First-principles data

| formula | system | method | remark | result |
|---|---|---|---|---|
| surface reaction Si₂H₆(ads) → SiH₃SiH₂(ads) + H(ads) on Ni/Si-terminated NiSi(111) initially covered with CH₂CHCH₂ at 1.7 per nm² | surface cell area 1.16 nm² | RPBE//rev-vdW-DF2 | an adsorbed state may be short-lived; it may split as it lands; the reactant is unbound in this method, so this means little | ETS − EIS, with the adsorbed reactant as initial state 0.14 eV |
| neutral aqueous hydrolysis of Si(OSiH₃)₂(OH)–OH (a cluster mimicking SiO₂) at the Si–O bond | in neat water with 3 additional explicit waters, associative route | LC-ωPBE-D3(BJ)/SMD//B3LYP-D4 | this method missed its lab check | relative Gibbs energy of the pre-reactive complex (25 °C, separated reactants as zero) 12.7 kJ/mol; Gibbs energy of activation Δ‡G for TS1 measured from the isolated reactants (formation of the Si-O bond, 25 °C) 59.2 kJ/mol; Gibbs free energy of the first intermediate (adduct) relative to the separated reactants at 25 °C 48.8 kJ/mol; G(INT2, adduct) − G(separated reactants) at 25 °C 89.4 kJ/mol; ΔG(separated reactants → adduct IM3) at 25 °C 50.8 kJ/mol; Gibbs free energy change from the separated reactants to the product complex at 25 °C 12.1 kJ/mol |